Computed values

Task: estimate the r2SCAN+rVV10 result for the (010) facet of C2H4CuN8O2 (P-1) (top layer NH, then N).
Answer: filled surface states above valence top 0.12 eV and tensile surface stress averaged over directions -0.1 N/m

Task: estimate the HSE06 hybrid DFT result for V_Ca in CaZn3O4 (Cm) (remark: further charges may be stable).
Answer: transition level above valence band (+3/+2) 0.12 eV, transition level below conduction band (+3/+2) 2.90 eV, transition level above valence band (+2/0) 1.11 eV, transition level below conduction band (+2/0) 1.92 eV, transition level above valence band (0/-1) 1.82 eV and transition level below conduction band (0/-1) 1.20 eV

Q: What does r2SCAN+rVV10 with HSE06 band edges give for Te_i in KLaTe2 (R-3m) (in the growth that favours it most) (remark: further charges may be stable)?
A: The formation energy with Fermi level at valence band top (charge +2) is 0.99 eV, the formation energy with Fermi level at valence band top (charge +1) is 1.25 eV, the formation energy with Fermi level at valence band top (charge 0) is 1.49 eV, the formation energy with Fermi level at valence band top (charge -1) is 3.89 eV and the formation energy with Fermi level at valence band top (charge -2) is 5.79 eV.

Task: estimate the r2SCAN meta-GGA result for V_C[0] in Zr4AgC3 (P63/mmc) (site 2a at 0 0 0, C-rich).
Answer: unrelaxed formation energy 2.70 eV and change of net moment -0.4 μB